Simulation summary

A P-for-S substitution (P_S) in zinc-blende ZnS was studied in DD-RSH-CAM (remark: this method missed its lab check on levels), where its zero-phonon line energy E_ZPL for capture of an electron by the defect with charge 0 equals 2.66 eV, its lattice relaxation energy for electron capture by the 0 charge state equals 0.53 eV, its avg. phonon energy (e⁻ capture at q = 0) equals 32 meV, its S (Huang–Rhys, lower bound) for e⁻ capture at q = 0 equals 16.7, its classical energy barrier to non-radiative electron capture by the defect in charge state 0 equals 2.12 eV and its peak photon energy emitted if electron capture by the 0 charge state is radiative equals 2.13 eV.